Simulation summary

Compound	Space group	Theory	Result
CrFe$_2$O$_5$	Cmcm	hybrid DFT (HSE06)	sizes of the largest moments within atomic spheres (Fe) 3.94 μB; sizes of the largest moments within atomic spheres (Cr) 1.64 μB; sizes of the largest moments within atomic spheres (O) 0.19 μB
Ge$_2$Ir$_3$Y	P6/mmm	DFT (r2SCAN)	colour CIELAB (L*) 83; colour CIELAB (a*) -3; colour CIELAB (b*) 19; colour CIELAB (C*) 19
MnIn5Br8	R3m	r2SCAN+U+rVV10	magnetic moment 0.29 μB per atom
Cs4U2V2O13	Pmmn	r2SCAN shifted to the HSE06 gap	refractive index at long wavelengths 1.86; electronic permittivity 3.45; refractive index at 589 nm 1.90; birefringence at long wavelengths 0.050; birefringence at 589 nm 0.062; Abbe number 27
BaNb2N4	Cc	DFT (r2SCAN)	elastic constant (C11) 80.0 GPa; elastic constant (C12) 35.6 GPa; elastic constant (C13) 54.0 GPa; elastic constant (C22) 41.1 GPa; elastic constant (C23) 17.9 GPa; elastic constant (C33) 57.1 GPa
Ag$_2$AlSbTe$_4$	I-4	DFT (r2SCAN)	r2SCAN gap without the coupling 0.84 eV
Am$_2$Cl$_8$K	P-1	r2SCAN+rVV10	sizes of spin moments (with spin-orbit coupling, Am) 5.18 μB; net spin moment (with spin-orbit coupling) 10.70 μB per formula unit
Li$_2$MgPaTe$_4$	P2/m	r2SCAN+rVV10	formation energy -1.07 eV per atom